We ran ωB97M-V/SMD//B3LYP-D4 with no outer waters on [Fe(C$_{3}$H$_{3}$O$_{4}$)(H$_{2}$O)$_{5}$]⁺ in aqueous solution (octahedral, quintet, ligand bound by 1 carboxyl O, protonated at carboxyl O; ligand, in any protonation state: malonate) and found that its IAO charge on Fe is 1.43 e, its intrinsic atomic orbital charge on the malonate ligand is -0.71 e, its average IAO charge per water ligand is 0.06 e, its IAO charge on the most positive H is 0.434 e and its Fe spin population is 3.79.